Computed values

Formula; Space group; System; Method; Average outward displacement of the defect's nearest neighbors [Å]; Maximum host-atom displacement [Å]
AgCuAl₂O₄; #187; neutral V_Ag, 32 atoms per supercell; PBE; 0.047; 0.050
AgCd₂AlTe₄; #25; neutral Te_Cd, 32 atoms per supercell; r2SCAN; 0.208; 0.476